Computed values

According to HSE06-D3//r2SCAN+rVV10, SiMe4 adsorbed on hydroxylated β-Ga2O3(010), with 5.8 terminal OH and 5.8 bridging OH per nm² (molecular adsorbate, areal density 0.73 nm⁻²) (remark: not checked against measurements) has an adsorption energy (negative if bound) of -0.54 eV.

At the PBEsol ΔSCF on HSE06 geometries level, an In atom (bonded to 5 O at 2.03 to 2.25 Å; 3.2 Å from the defect's centre; 5.1 Å into the amorphous In3GaZn2O8 from the interface) at an O vacancy with added 2 H (charge +4; 2.3 Å into the amorphous In3GaZn2O8 from the interface) in a stack of Al2O3 on In3GaZn2O8 (both amorphous) (remark: atoms' shifts narrowly missed their lab check; one small model of the interface; includes a wider rearrangement of the stack; an unsure alignment; the passivant doesn't stay bonded at the defect; the defect has rebonded away from its first site) shows an In 3d core-level shift with respect to the mean binding energy in the interior of a-In3GaZn2O8 without the defect of 0.95 eV, an indium 3d chemical shift excluding final-state screening, referred to the average photoemission line inside the amorphous In3GaZn2O8 film without the defect of 0.94 eV and a final-state relaxation component of the indium 3d photoemission shift from the average line inside the amorphous In3GaZn2O8 before the defect is introduced of 0.01 eV.

According to HSE06 at r2SCAN's lattice, Al on Hf's site next to S on O's site in monoclinic HfO2 (P21/c) (charge +3, at a 3-fold site of O, C1 symmetry, local vibrational mode: the highest of 2, mainly a stretch of O-S) (remark: its lab check passed, but had no case like this) has a harmonic vibrational wavenumber of 973 cm^-1.

At the r2SCAN on HSE06 geometries level, a defect pair of Mn substituting for Ga and Cd substituting for Ga in α-GaN (charge 0, spin 3/2, about Cs symmetry, nucleus: Mn with 4 N at 1.79 to 1.94 Å, part of the defect and with the most spin) shows an integrated spin magnetization in the atom's Voronoi volume of 2.893 electrons.

According to HSE06-D3(BJ)//r2SCAN+rVV10, the reaction O-Si(SiCl3)Cl2* + N2H4 → O-Si(SiCl3)Cl(NHNH2)* + HCl (co-reactant's ligand exchange; following O-H* + Si2Cl6 → O-Si(SiCl3)Cl2* + HCl; the grafted Si is bonded to one O of the surface; SiCl3 = trichlorosilyl) on α-cristobalite SiO2(101) at a hydroxyl coverage of 4.9 nm⁻² (one OH per silanol Si) (slab area 1.63 nm² per cell) (remark: the saddle covers only part of the step) has a calculated HOMO–LUMO gap of the thin slab at the TS (including surface states) of 5.36 eV.

According to r2SCAN meta-GGA, an O vacancy holding one H in amorphous In-Sn-Zn oxide (In:Sn:Zn = 1:1:1) (remark: a learned potential made the glass; not checked against measurements) has a spread (1σ) over sites in the reaction energy per H of H2 gas filling the vacancy, with charge 0 empty and +1 filled and the Fermi energy at the CBM of 0.37 eV and a spread (1σ) over sites in the reaction energy per H of H2 gas filling the vacancy, with charge +2 empty and +1 filled and the Fermi energy at the CBM of 0.45 eV.

According to r2SCAN+rVV10, the band of the C-C stretch of CH bonded to two C and Ru (mixed with the bend of CH bonded to two C and Ru; the highest in wavenumber of 3 such; 2 modes per cell) at the reacting site before the step C5H5* → C5H4* + H* (earlier: Cp is adsorbed alone) on pristine Ru(0001) (supercell cross-section 1.0 nm²) (remark: not checked against measurements) has an IR intensity per cell with the field normal to the surface of 0.0 km/mol.

According to r2SCAN meta-GGA, an O atom (neighbours Ga at 1.91 Å (which has 4 O), Zn at 1.96 Å (4 O), Zn at 1.99 Å (4 O), Ga at 2.06 Å (4 O); 2.86 Å from the defect) at interstitial H (charge -1; as H on metal; nearest metals Ga at 1.6 Å, Zn at 2.1 Å, Ga at 2.3 Å, Ga at 2.9 Å and Ga at 3.1 Å) in amorphous Ga-Zn mixed oxide with a molar Ga-to-Zn ratio of 2:1 (remark: not checked against measurements; a learned potential made the glass; usually not the lowest form at this charge; includes a lasting rearrangement of the glass; without the cell's charged background, about 0.2 eV higher per unit of positive charge; with the core hole its sign may differ) has an O 1s XPS binding energy shift (initial-state approximation) referenced to the mean of all O sites in the defect-free film of 0.09 eV and an initial-state contribution to the O 1s binding energy shift, referenced to the same atom with no defect present of 0.71 eV.

According to HSE06 on r2SCAN geometries, a metal with a share of the trapped electrons at an O vacancy holding one H (charge -1; with two electrons trapped on metals) in amorphous indium gallium zinc oxide with an atomic ratio of In:Ga:Zn = 4:1:1 (remark: such values missed their lab check; a learned potential made the glass; most sites may ionize in a larger cell; some sites aren't minima in HSE06; some sites include a lasting rearrangement of the glass; most sites are probably less stable than at charge +1) has an average magnitude of C_Q(⁷¹Ga) over 9 such Ga sites of 16.5 MHz, a smallest magnitude of the ⁷¹Ga quadrupole coupling constant C_Q over 9 sites where the metal is Ga of 9.0 MHz, a maximum magnitude of C_Q(⁷¹Ga) over 9 such Ga sites of 28.2 MHz and a 1σ width of the distribution of ⁷¹Ga quadrupolar coupling magnitudes C_Q over 9 sites where that atom is gallium of 6.1 MHz.

At the PBEsol on HSE06 geometries level, a defect pair of H at an interstitial site and F substituting for O in theta-Al2O3 (C2/m, no. 12) (charge +1, spin 1/2, on the O site with 3 Al at a mean 1.83 Å, about C1 symmetry, nucleus: Al with 3 O at 1.73 to 1.77 Å, 1 F at 1.86 Å and 1 H at 1.98 Å, 1.98 Å from the atom with the most spin) (remark: this charge is never the stable one) shows an aluminum-27 nuclear quadrupole coupling eQV_zz/h of 13.4 MHz and an integrated spin magnetization in the atom's Voronoi volume of 0.049 electrons.

According to CCSD(T) with measured sublimation enthalpies, the reaction MoO2(acac)2(g) + 6 SiH(CH3)3(g) → Mo(s) + 5 Si(CH3)3(OH)(g) + 3 CHCCCH(g) + SiO(g) + 7 H2(g) + CH4(g) (acac: acetylacetonate) has a reaction enthalpy ΔH at T = 298 K of 9.50 eV.

According to rev-vdW-DF2, atomic H adsorbed on Ir(111) precovered with 3.9 CO per nm² (1.03 nm² cell) (remark: this method missed its lab check on clean surfaces) has a formation energy with H2(g) as the reference state of -0.38 eV and a ΔE_ads relative to the clean surface (positive = weaker adsorption) of 0.12 eV.

At the DD-r2SCAN + one-dimensional multiphonon theory with HSE06 coupling level, a Si-on-C antisite defect in 3C-SiC (F-43m, no. 216) (N↑ − N↓ equivalent to 1 μB at q = +1 and 0 μB at q = 0) (remark: the carrier changes its orbital on the way; from an extrapolated curve; such values missed their lab check badly, and real capture can be far faster) shows a direct multiphonon hole capture cross-section at 300 K, charge state 0 of 1.7e-14 cm².

According to r2SCAN+rVV10, polar orthorhombic (Pca21) HfO2 with Y on 12.5% of the cation sites and compensating vacancies on 3.12% of the O sites ((001) film at 0% biaxial strain, one quasi-random Hf28Y4O62 cell, uniform polarization reversal through the tetragonal structure) (remark: the tetragonal structure is distorted) has a transition-state cell volume normalised by the number of cation sites of 33.80 Å³ and a calculated band gap Eg (at the transition state) of 4.49 eV.

At the DFT (PBEsol) level, the band of the antisymmetric N-H stretch of weakly hydrogen-bonded NH2 bonded to Al (2 modes per cell) at the reacting site before the step N-H* + N-Hf(NH2)3* → (N)2Hf(NH2)2* + NH3 (earlier: HfCl4 binds at N-H and loses Cl as HCl, then NH3 replaces the grafted group's Cl with NH2, releasing HCl (three times)) on AlN(10-10) with all Al on-top sites singly occupied by NH2 and all N on-top sites by H (supercell cross-section 0.9 nm²) (remark: not checked against measurements; another conformer than in r2SCAN+rVV10; rough, from few k-points) shows an in-plane IR intensity per cell (x + y) of 170 km/mol.

At the r2SCAN+rVV10 level, polar orthorhombic (Pca21) Hf0.5Zr0.5O2 ((011) film at -1% biaxial strain, one quasi-random Hf16Zr16O64 cell, uniform polarization reversal through the tetragonal structure) shows a mean displacement of the anion sublattice relative to the cation sublattice of 0.587 Å and an anion effective charge Z_eff averaged over its displacement of -1.97 e.

According to DD-PBE0 on HSE06 geometries, a defect pair of Ti substituting for Hf and F substituting for O in HfSiO4 (I41/amd, no. 141) (charge state 0, total spin 1/2, point group approx. Cs) has a N↑ − N↓ summed over all F atoms of 0.02 electrons, a N↑ − N↓ summed over all Hf atoms of 0.01 electrons, a N↑ − N↓ summed over all O atoms of 0.05 electrons, a N↑ − N↓ summed over all Si atoms of 0.00 electrons and a N↑ − N↓ summed over all Ti atoms of 0.92 electrons.

At the r2SCAN-D4/SMD//B3LYP-D4 level, the aqueous cleavage of the Ge-H bond of Ge(GeH3)3-H (a cluster model of germanium) by OH⁻ with N(CH3)4⁺ (3 further explicit waters, etchant at 1 mol/L, its parts already together, an alternative to the lowest path found, direct path with no adduct) (remark: this method missed its lab check; ωB97M-V's barriers for Ge and SiGe are far above those from measured etch rates) shows a free energy of activation ΔG_act (25 °C, max. rise from reactants or any prior minimum) of 112.3 kJ mol⁻¹.

At the DFT (PBEsol) level, Ru at the Ir(111)/α-Al2O3(0001) coincidence interface with Al-terminated α-Al2O3 (area per solute 0.77 nm², supercell with 3:1 surface cells, rotation angle 30°, in-plane strains in Al2O3 of -1.1% and -1.1%) (remark: not checked against measurements; an idealized interface, with no sites tried inside the Al2O3; the cell's two interfaces act on each other across the thin layer) shows an impurity segregation energy from substitutional solution in bulk iridium, energetically most favourable site (negative if bound) of -0.10 eV.

According to HSE06 on r2SCAN geometries, an O atom (bonded to 4 In at 2.12 to 2.32 Å) in amorphous In-Ga-Zn oxide (In:Ga:Zn = 3:1:1) (defect-free, quenched sample 6) (remark: such values missed their lab check; a learned potential made the glass) has a ¹⁷O QCC (C_Q) of -3.26 MHz.

According to r2SCAN+rVV10, the etch step F(g) → F (on its neighbour Si), with the surface's Si-Si parted (the first reaction of F• near the C-Si back bond of (*Si)2CF2; once the site has reacted with 1 F2; C in place of the reacting Si atom) on Si(100)-(2×1) passivated with one F per dimer atom (two per dimer) (1.18 nm^2 surface supercell) (remark: its electronic state is in doubt; the etchant has already bound at the start; the saddle may be that of another motion) has a ZPVE correction to the saddle-point energy relative to isolated reactants of 0.02 eV.

According to ωB97M-V//r2SCAN+rVV10, the reaction GeH3SiH3(g) + H* → SiH3* + GeH4(g) (exchange with a surface group; the molecule's Si atom gives one of its own H atoms to the leaving group, and takes the surface's) at a surface Ge atom on H-terminated Ge(001)-(2×1) (periodic surface cell, 2.56 nm²) (remark: not checked against measurements) has an E_ads before reaction (negative = bound) of -0.51 eV, a reaction energy after desorption of the gaseous product, relative to the separated reactants of -0.30 eV, a pre-desorption reaction energy, from separated reactants to adsorbed products of -0.54 eV and an energy required to desorb the gaseous product of 0.24 eV.

According to HSE06 hybrid DFT, N_O + H near the interface of amorphous SiO2 on amorphous InGaZnO4 (at a depth of 6.3 Å in amorphous InGaZnO4 from interface 2) (remark: one site in one model; the passivant doesn't stay bonded at the defect) has a M_tot (spin) for charge state +4 of 0.00 Bohr magnetons.

At the rev-vdW-DF2 level, the reaction Ni(tmeda)Cl2* + Al(CH3)2* → Ni(tmeda)Cl* + Al(CH3)2Cl* on Ni(111) (tmeda: tetramethylethylenediamine) (remark: this method puts whole depositions too far uphill; a bond is so stretched that an adsorbate may be little more than its pieces; a pose with a barely broken bond is lower) shows a reaction energy for separately adsorbed reactants and products of -0.92 eV.

At the RPBE//r2SCAN+rVV10 level, the reaction O-H* + Sn(OMe)4 → O-Sn(OMe)3* + MeOH (first ligand exchange) on amorphous InGaZnO4 with 6.9 OH per nm² (1.16 nm² cell) (remark: not checked against measurements; one patch of a glass that a learned potential made) shows an adsorption energy E_ads of the reactant (negative = exothermic) of -0.43 eV, a ΔE from infinitely separated reactants to infinitely separated products of -0.11 eV, a final-state energy with the by-product desorbed, referenced to the isolated reactants (best site found) of -0.42 eV, a pre-desorption reaction energy E_rxn (vs. separated reactants) of -0.10 eV and a ΔE_des (gaseous product) of -0.01 eV.

At the r2SCAN on r2SCAN+rVV10 geometries level, a C atom (in a molecule with no bond to the surface; bonded to 3 C and Pt) of intact adsorbed Pt(MeCp)Me3 on bare NiAl (110) substrate (areal coverage of 1.08 per square nanometer) (remark: a charge-transfer final state, so the main line may lie higher) shows a Bader charge on core-ionised C, counting the hole's positive charge of -1.21 e and a ΔN_Bader of the adsorbate (core-hole state minus ground state, overestimates charge transfer) of 0.45.

According to rev-vdW-DF2, an ordered monolayer of the amine C12H27N (R-NH2 → RNH2*, R = dodecyl) on clean palladium (111) surface (Γ = 3.81 molecules nm⁻², 1/cell) (remark: not checked against measurements; r2SCAN+rVV10's magnetism here may be an artefact) has a SAM formation energy per molecule vs the unfunctionalized surface and gas-phase precursor (negative if exothermic) of -1.94 eV, a ΔE_rxn per unit area (vs uncoated surface + gas, negative if exothermic) of -7.4 eV/nm² and a work function of the bare surface of 5.59 eV.

At the ωB97M-V/SMD//B3LYP-D4 level, the wet-etch step in which HF and H3O⁺ cleave the Si-O bond of Si(CH2NH2)(OH)2-OSiH3, a cluster representing a low-κ film or a silane monolayer, in aqueous solution (3 extra explicit H2O, [preassociated etchant] = 1 M, associative mechanism) (remark: this method missed its lab check) shows a G_rel of the reactant complex (RC) at 25 °C, with the infinitely separated reactants set to zero of -51.3 kJ mol⁻¹, a Gibbs free energy of the first transition state (Si-F bond formation) relative to the separated reactants at 25 °C of -24.8 kJ mol⁻¹, a ΔG of the first intermediate (adduct) vs. separated reactants at 25 °C of -42.7 kJ mol⁻¹, a Gibbs energy ΔG of the 2nd intermediate (addition complex) relative to the infinitely separated reactants at 25 °C of -39.2 kJ mol⁻¹, a Gibbs free energy change from the isolated reactants to transition state 3 (silicon–oxygen bond scission) at 25 °C of -39.1 kJ mol⁻¹ and a relative free energy of the product complex (PC) at 25 °C, with the sum of the isolated reactants set to zero of -61.1 kJ mol⁻¹.

At the RPBE//rev-vdW-DF2 level, CCH2NH2/CoSi2(110) with mixed Co/Si termination (remark: the same calculation in rev-vdW-DF2 missed its lab check) shows a ΔEf (vs. CH4(g), NH3(g), H2(g)) of 3.01 eV.

At the r2SCAN meta-GGA level, an O atom (neighbours In at 2.08 Å (which has 5 O), In at 2.10 Å (6 O), In at 2.13 Å (5 O); 2.38 Å from the defect) at an O vacancy (charge +2; the missing O was bonded to 3 In and 1 Ga; nearest metals In at 2.1 Å, Ga at 2.2 Å, In at 2.3 Å, In at 2.6 Å and Ga at 3.4 Å) in amorphous In-Ga mixed oxide with a molar In-to-Ga ratio of 1:1 (remark: not checked against measurements; a learned potential made the glass; without the cell's charged background, about 0.2 eV higher per unit of positive charge; with the core hole its sign may differ) shows an O 1s XPS binding energy shift (initial-state approximation) referenced to the mean of all O sites in the defect-free film of 0.19 eV and an initial-state contribution to the O 1s binding energy shift, referenced to the same atom with no defect present of 0.91 eV.

At the LAK on r2SCAN geometries level, an O atom (of a hydroxyl; neighbours Zn at 2.07 Å (which has 4 O), Zn at 2.09 Å (4 O), Zn at 2.20 Å (4 O); H at 0.976 Å; 0.98 Å from the defect) at interstitial H (charge -1; as a hydroxyl; nearest metals Zn at 2.5 Å, Zn at 2.6 Å, Zn at 2.6 Å, In at 2.7 Å and In at 2.7 Å) in amorphous In-Zn mixed oxide with a molar In-to-Zn ratio of 1:2 (remark: such values missed their lab check; a learned potential made the glass; it may ionize in a larger cell; metals trap two of the electrons, and in HSE06 such forms are almost never as stable as charge +1; includes a lasting rearrangement of the glass) shows a ¹⁷O QCC (C_Q) of -6.24 MHz and an asymmetry ηQ of the quadrupole coupling tensor of 0.25.

According to HSE06 hybrid DFT, Ti substituting for Zr in m-ZrO2 (charge -1, spin 1/2, about C1 symmetry, nucleus: Zr with 7 O at 2.06 to 2.29 Å, 3.43 Å from the atom with the most spin) has an integrated spin magnetization in the atom's Voronoi volume of 0.003 electrons, a Ns↑ − Ns↓ in the atom's PAW sphere of 0.001 electrons and a d-orbital spin population in the atom's PAW sphere of 0.002 electrons.